{"compound": "α-cristobalite SiO2(101) with 4.9 single silanols per nm²", "system": "band of the skeletal bend at CH bonded to two C and Hf (the lower in wavenumber of 2 such; 4 modes per cell) at the reacting site after the step O-H* + HfCp2Cl2 → O-Hf(C5H5)2Cl* + HCl, 1.6 nm² cell", "method": "r²SCAN+rVV10", "remark": "such values missed their lab check in r2SCAN+rVV10; the product may have lower forms", "harmonic wavenumber (intensity-weighted mean) [cm-1]": 629, "harmonic wavenumber with D in place of H [cm-1]": 557}